DFT results

Calculations on BiLi₉Sb₂ (Immm, no. 71) (-1.5% (001) biaxial strain) with DD-r²SCANH (remark: doubtful: the step to a band edge, which was taken from another method's bands, may not hold here) yield a computed energy gap of 1.4 eV.
With SevenNet-0 (machine-learned potential), we obtain for LaO₆RuSr₂ (P4/mmm, no. 123) a volume per atom of 16 Å³/atom.
Calculations on Ni4AgCu (Amm2) with r2SCAN yield a bulk modulus B0 of 170 GPa.
Calculations on CCoGeSc (Pmc2₁, no. 26) with PBEsol yield a volume per atom of 14 Å³/atom.
Calculations on CCrMoSi₂Y₂ (Cm, no. 8) with PBEsol yield a formation enthalpy of -0.6 eV atom⁻¹.
Calculations on Co₂LuNi (P4/mmm, no. 123) with WC yield a total magnetic moment per atom of 0.6 μB/atom.
With r2SCAN, we obtain for InNbO₈P₂ (C2/m, no. 12) (under 3 GPa) a median optical transition energy of 6.254 eV.
Calculations on TiVMo2N4 (P3m1) (on the lattice of ZrVMo2N4) with r2SCAN yield a mean nearest-neighbour (NN) spacing of 2.160 Å and a ⟨d⟩ from the Ti site to its 6 NNs of 2.169 Å.